## monoclinic Al2Ga4N3P3 [#3], tin incorporated on the phosphorus sublattice (Sn(P)) (next to 4 Ga), on 1 of 6 sublattice sites
PBEsol results
computed HOMO-LUMO gap: 0.000 eV

## SbBrCl3 [P1], neutral Br vacancy (site 1 of 2), 30-atom cell
RS-DDH results
computed HOMO-LUMO gap: 1.986 eV
cell spin magnetic moment: 1 μ_B
maximum local spin moment: 0.199 μ_B

## rhombohedral AgCa2O6I [#146]
LC-ωPBE results
computed HOMO-LUMO gap: 8.363 eV

## monoclinic Ga7As5Sb2 [#8], neutral arsenic-on-gallium antisite defect (As(Ga)) (site 2 of 7), 42-atom host supercell
PBEsol results
computed HOMO-LUMO gap: 0.000 eV

## tetragonal B5N2P2As [#119], selenium incorporated on the phosphorus sublattice (Se(P)), x_Se = 10%
GFN1-xTB (tight binding) results
computed HOMO-LUMO gap: 0.000 eV

## monoclinic SnHfS2Se2 [#12], antimony incorporated on the tin sublattice (Sb(Sn)) (next to 4 S and 2 Se), on 1 of 4 sublattice sites
rVV10 results
remark: doubtful: it relaxed to a cell whose proportions differ from the given one's by over 8%
computed HOMO-LUMO gap: 0.000 eV

## trigonal Al4InBAs6 [#156]
TM results
computed HOMO-LUMO gap: 0.000 eV

## rhombohedral ordered In0.4Al0.6P0.6Sb0.4 [#160], magnesium incorporated on the indium sublattice (Mg(In)) (next to 1 P and 3 Sb), on 1 of 8 sublattice sites
HSEsol results
computed HOMO-LUMO gap: 0.000 eV